Computed values

ordered AlAs0.5Sb0.5 (space group No. 160); PET-OMat-S (machine-learned potential) (remark: without LO-TO splitting); highest optical phonon frequency at Γ 349 cm-1
LaLuTaNbO8 (space group No. 3), under biaxial strain of +1% in the (010) plane; AM05; hole eff. mass (directional harmonic avg.) 1.911 m_e
CsScFeF6 (space group No. 74); PBE+U; magnetic moment per atom 0.0 μB per atom
Pb2ZrHfO6 (space group P4mm); DFT-PBE; hole eff. mass (directional harmonic avg.) 0.625 m_e; total-energy difference E − E_P4/mmm -30.91 meV per atom